Simulation summary

- Cd₄ZnSTe₄ in R3m, no. 160, -0.5% biaxial strain in the (11-20) plane: PET-MAD-S 1.6 (machine-learned potential) strain energy 0.406 meV/atom, mean in-plane stress (negative in compression) -0.382 GPa
- PbCd₃Se₂S₂ in C2, no. 5, +3% shear strain between [001] and [010]: SevenNet-l3i5 (machine-learned potential) strain energy 0.737 meV/atom, shear stress τ 0.262 GPa
- KNa₂POS₃ in Cm, no. 8, +4.5% biaxial strain in the (001) plane: PBEsol strain energy 5.736 meV/atom, mean in-plane stress (negative in compression) 0.564 GPa
- Y₂NBi in P4/nmm, no. 129, +2% biaxial strain in the (110) plane, other dimensions held: HSE06 strain energy 10.61 meV/atom, mean in-plane stress (negative in compression) 3.467 GPa
- Cu₃PS₄ in Pmn2₁, no. 31, -1.6% biaxial strain in the (001) plane: PBEsol strain energy 4.851 meV/atom, mean in-plane stress (negative in compression) -2.932 GPa
- GaBiO₄ in Cmmm, no. 65, +2.25% shear strain between [100] and [001]: LDA strain energy 1.138 meV/atom, shear stress τ 1.384 GPa
- TaRu₅Si₄ in P4/mmm, no. 123, +1.5% biaxial strain in the (110) plane: r2SCAN (remark: doubtful) strain energy 6.803 meV/atom
- In₃Ga₂As₄Sb in R3m, no. 160, +2% biaxial strain in the (0001) plane: r2SCAN+D3(BJ)-ATM strain energy 8.024 meV/atom, mean in-plane stress (negative in compression) 2.291 GPa
- GaAl₂As₃ in P3m1, no. 156, -2% biaxial strain in the (10-10) plane: GFN1-xTB (tight binding) strain energy 6.414 meV/atom, mean in-plane stress (negative in compression) -2.322 GPa
- RbCdCl3 in P63/mmc, +0.75% biaxial strain in the (10-10) plane: r2SCAN+D3(BJ)-ATM+SOC strain energy 0.389 meV/atom, mean in-plane stress (negative in compression) 0.288 GPa
- orthorhombic CsPbBr₃ in Pnma, no. 62, +2.4% uniaxial strain along [100], other dimensions held: LDA strain energy 1.765 meV/atom, uniaxial normal stress (compression negative) 0.656 GPa
- K₂HfCl₂I₄ in C2/m, no. 12, +2.4% uniaxial strain along [001]: PBEsol strain energy 1.178 meV/atom, uniaxial normal stress (compression negative) 0.417 GPa
- In₂Al₅As₄Bi₃ in R3m, no. 160, -0.8% uniaxial strain along [1-100]: MACE-MPA-0 (machine-learned potential) strain energy 0.253 meV/atom, uniaxial normal stress (compression negative) -0.353 GPa
- AgPbSeF in P4/nmm, no. 129, -1.5% biaxial strain in the (001) plane: PBEsol strain energy 2.388 meV/atom, mean in-plane stress (negative in compression) -1.334 GPa
- Se₄O₉ in R3̄, no. 148, -3% biaxial strain in the (0001) plane: r2SCAN+D3(BJ)-ATM strain energy 8.579 meV/atom, mean in-plane stress (negative in compression) -4.464 GPa
- 2H-WSe₂, -3% uniaxial strain along [0001]: LDA strain energy 3.770 meV/atom, uniaxial normal stress (compression negative) -2.159 GPa